DFT results

* glassy InGaZnO₄, Ga atom (bonded to 4 O; to 5 O without the defect; 2.29 Å from the defect) at an O vacancy (charge 0; the missing O was bonded to 1 In and 3 Ga; nearest metals Ga at 1.8 Å, Ga at 2.3 Å, Ga at 2.3 Å, In at 2.4 Å and Ga at 3.6 Å): HSE06 on r2SCAN geometries (remark: such values missed their lab check; a learned potential made the glass; it may ionize in a larger cell) quadrupole coupling C_Q of ⁷¹Ga 30.6 MHz
* amorphous In-Ga-Zn oxide (In:Ga:Zn = 1:4:1), Ga atom (bonded to 6 O; 3.69 Å from the defect) at an O vacancy (charge 0; the missing O was bonded to 3 Ga; nearest metals Ga at 1.5 Å, Ga at 1.7 Å, Ga at 2.3 Å, Ga at 3.1 Å and Zn at 3.1 Å): r2SCAN (remark: such values missed their lab check; a learned potential made the glass) quadrupole coupling C_Q of ⁷¹Ga -5.4 MHz, field-gradient asymmetry η 0.67
* amorphous In-Ga-Zn oxide (In:Ga:Zn = 2:1:1), Ga atom (bonded to 4 O; 2.71 Å from the defect) at interstitial H (charge -1; as H on metal; nearest metals Zn at 1.7 Å, In at 2.0 Å, Ga at 2.7 Å, In at 3.2 Å and In at 3.3 Å): LAK on r2SCAN geometries (remark: such values missed their lab check; a learned potential made the glass; usually not the lowest form at this charge) quadrupole coupling C_Q of ⁷¹Ga -22.7 MHz
* glassy Ga₂O₃, Ga atom (bonded to 4 O; 3.01 Å from the defect) at interstitial H (charge +1; as a hydroxyl; nearest metals Ga at 2.5 Å, Ga at 2.6 Å, Ga at 2.9 Å, Ga at 3.0 Å and Ga at 3.3 Å): r2SCAN (remark: such values missed their lab check; a learned potential made the glass) quadrupole coupling C_Q of ⁷¹Ga 10.8 MHz, field-gradient asymmetry η 0.61
* amorphous Ga-Zn oxide (Ga:Zn = 1:2), Ga atom (bonded to 4 O at 1.84 to 1.89 Å), defect-free, quenched sample 1: HSE06 on r2SCAN geometries (remark: such values missed their lab check; a learned potential made the glass) quadrupole coupling C_Q of ⁷¹Ga -22.9 MHz
* a-InGaZnO (In:Ga:Zn = 1:3:2), Ga atom (bonded to 4 O; 2.30 Å from the defect) at an O vacancy holding one H (charge -1; as H on metal; the missing O was bonded to 2 Ga and 1 Zn; nearest metals Zn at 1.2 Å, Ga at 1.8 Å, Ga at 2.2 Å, Zn at 3.1 Å and Zn at 3.6 Å): LAK on r2SCAN geometries (remark: such values missed their lab check; a learned potential made the glass; metals trap two of the electrons, and in HSE06 such forms are almost never as stable as charge +1; includes a lasting rearrangement of the glass) quadrupole coupling C_Q of ⁷¹Ga 14.1 MHz
* amorphous oxide of In and Ga in the atomic ratio 3:1, Ga atom (bonded to 4 O at 1.83 to 1.91 Å) (the higher in coupling of 2 such), undefected host, quenched structure no. 3: r2SCAN with semicore states (remark: such values missed their lab check; a learned potential made the glass; the sign means little, as η is near 1) quadrupole coupling C_Q of ⁷¹Ga 11.9 MHz
* amorphous oxide of In and Ga in the atomic ratio 1:1, Ga atom (bonded to 5 O at 1.85 to 2.09 Å), undefected host, quenched structure no. 3: r2SCAN with semicore states (remark: such values missed their lab check; a learned potential made the glass) quadrupole coupling C_Q of ⁷¹Ga -20.7 MHz
* a-InGaZnO (In:Ga:Zn = 4:1:1), Ga atom (bonded to 4 O at 1.83 to 1.98 Å), undefected host, quenched structure no. 4: r2SCAN (remark: such values missed their lab check; a learned potential made the glass) quadrupole coupling C_Q of ⁷¹Ga -24.8 MHz, field-gradient asymmetry η 0.74
* amorphous In-Ga-Zn oxide (In:Ga:Zn = 1:2:1), Ga atom (bonded to 4 O; 3.25 Å from the defect) at an O vacancy (charge 0; the missing O was bonded to 3 Ga; nearest metals Ga at 1.6 Å, Ga at 1.6 Å, Ga at 2.4 Å, Ga at 3.2 Å and Zn at 3.4 Å): HSE06 on r2SCAN geometries (remark: such values missed their lab check; a learned potential made the glass) quadrupole coupling C_Q of ⁷¹Ga -19.9 MHz
* a-InGaZnO (In:Ga:Zn = 5:1:3), Ga atom (bonded to 5 O; 2.94 Å from the defect) at interstitial H (charge -1; as a hydroxyl; nearest metals Zn at 2.4 Å, In at 2.6 Å, Zn at 2.6 Å, In at 2.7 Å and Zn at 2.9 Å): LAK on r2SCAN geometries (remark: such values missed their lab check; a learned potential made the glass; it may ionize in a larger cell; metals trap two of the electrons, and in HSE06 such forms are almost never as stable as charge +1; includes a lasting rearrangement of the glass) quadrupole coupling C_Q of ⁷¹Ga -5.8 MHz